DFT results

| Formula | Symmetry | System | Theory | Result |
|---|---|---|---|---|
| As4Te3 | R-3m | at 1.5 GPa | r²SCAN+D3(BJ) | lowest zone-center optical phonon frequency (negative if imaginary) 40.79 cm-1 |
| ScInBiO<sub>2</sub> | I4mm | -2.4% isotropic strain within the (001) plane | PBEsol | calculated electronic band gap 0.0 eV |